With r2SCAN+rVV10, we obtain for orthorhombic BaCaBi3 intermetallic in Imm2, orthorhombic a ΔEf of -0.81 eV/atom.

Calculations on cubic titanium niobium nitride (Ti3Nb3N) in Fd-3m, cubic with DFT-r2SCAN yield a ΔEf of -0.35 eV/atom.

Calculations on the point defect H_i in monoclinic magnesium zinc telluride (MgZn2Te3) in Cc, monoclinic with r2SCAN+rVV10 yield a binding energy of a single interstitial H atom of -1.84 eV, a volume occupied by a single inserted H atom of 1.7 Å^3 and a difference in total cell magnetic moment (with minus without one interstitial H atom) of 1 μ_B.

Calculations on orthorhombic yttrium zirconium germanide (Y2Zr3Ge4) in Pnma, orthorhombic with DFT (LDA) yield a net magnetization of 0.00 μB per atom.

With r2SCAN+rVV10, without spin-orbit coupling, averaged at 300 K, over all directions, we obtain for triclinic Ba16Sn7CS32 in P1, triclinic (remark: or more) an average hole effective mass of 50.00 mₑ.

Calculations on Cs2MnBr5 in P4/mmm with DFT-HSE06 yield a theoretical Eg (direct) of 1.62 eV.

With r2SCAN+U, we obtain for triclinic Ni3Fe4(PO4)6 in P-1, triclinic a net magnetization of 0.00 μB per atom.

With DFT-r2SCAN, we obtain for ErFeO3 in Pnma (remark: 4f moments left out) a net magnetization of 0.00 μB per atom.

Calculations on monoclinic calcium magnesium oxide (Ca5MgO6) in C2/m, monoclinic with GW (G₀W₀@r2SCAN) yield a theoretical band-gap energy of 6.77 eV.

With DFT-r2SCAN, we obtain for tetragonal lanthanum ruthenium germanide (LaRuGe) in P4/nmm, tetragonal a theoretical band-gap energy of 0.00 eV.

Calculations on SrAl2Te4 in I422 with the study of doping limits (r2SCAN+rVV10, against HSE06's band edges) yield an n-type Fermi-level pinning position below the conduction band edge of 0.20 eV, a p-type pinning energy relative to the VBM of 0.31 eV and a minimum of the electron and hole doping limits of 0.20 eV.

With DFT-r2SCAN, we obtain for the (10-11) face of hexagonal ruthenium oxide (RuO3) in P6_322, hexagonal an electron work function of 6.90 eV.

Calculations on orthorhombic scandium hafnium antimonide (ScHf2Sb) in Cmcm, orthorhombic with r2SCAN+rVV10 yield an elongation of the equilibrium morphology of 1, a flatness of the Wulff polyhedron of 1.427, a Wulff area ratio A_{hkl}/A_total for the dominant form of 37 %, a weighted surface energy γ̄ (Wulff shape) of 1.53 J/m^2, an E_f of a 5 nm nanoparticle of -0.328 eV/atom and a sphericity Ψ of the equilibrium particle shape of 0.91.

With DFT-r2SCAN, we obtain for La8InBi5 in I-4 a ΔEf of -1.03 eV/atom.

Calculations on the (0001) surface of BaMg2N2 in P-3m1 with DFT-r2SCAN yield a γ_surf of 0.67 J/m^2.

With rev-vdW-DF2, we obtain for orthorhombic bismuth gallium selenide (BiGaSe3) in Ama2, orthorhombic a ΔEf of -0.43 eV/atom.

With DFT-r2SCAN, we obtain for the point defect v_O× in monoclinic potassium praseodymium palladium oxide (KPrPdO3) in C2/m, monoclinic (remark: 4f moments left out) a total magnetic moment change ΔM upon vacancy formation of 0.00 μ_B.

Calculations on orthorhombic strontium copper germanide (Sr3Cu2Ge3) in Cmcm, orthorhombic with DFT-r2SCAN yield an energy cost of the most favourable interchange of two atoms of different species of 0.31 eV.

With DFT-r2SCAN, we obtain for the (010) surface of AgGa in Pmmn (remark: on (010), O next to Ga, H to Ag and Ga) an EFS(H2O dissociation, adjacent fragments, r²SCAN) of 0.24 eV.

Calculations on Ca3Si2O7 in P21/c with r2SCAN+rVV10 yield an elongation of the equilibrium morphology of 1.09, a flatness of the Wulff polyhedron of 1.031, a Wulff area ratio A_{hkl}/A_total for the dominant form of 17 %, a weighted surface energy γ̄ (Wulff shape) of 1.14 J/m^2, an E_f of a 5 nm nanoparticle of -3.227 eV/atom and a sphericity Ψ of the equilibrium particle shape of 0.94.

Calculations on orthorhombic palladium lead arsenide (Pd3Pb2As) in Cmc2_1, orthorhombic with DFT-r2SCAN yield a modulus of rigidity (G) of 32 GPa and a Young's modulus of elasticity of 86 GPa.

With r2SCAN+rVV10, we obtain for Sr2NiCu in P63/mmc a modulus of rigidity (G) of 11 GPa and a Young's modulus of elasticity of 29 GPa.

Calculations on the point defect H_i in tetragonal BaCd11 intermetallic in I4_1/amd, tetragonal with DFT-r2SCAN yield a binding energy of a single interstitial H atom of -0.56 eV, a volume occupied by a single inserted H atom of 5.7 Å^3 and a difference in total cell magnetic moment (with minus without one interstitial H atom) of 0.00 μ_B.

With DFT-r2SCAN, we obtain for the (0001) face of hexagonal lanthanum nickel germanide (LaNi3Ge2) in P6_3/mmc, hexagonal (no spin) a γ_surf of 1.52 J/m^2.